First-principles data

NiFeTiSi₂ (space group I4̄m2); optPBE-vdW; wavenumber of the lowest-lying optical phonon at the Brillouin zone centre (negative if imaginary): 153.9 1/cm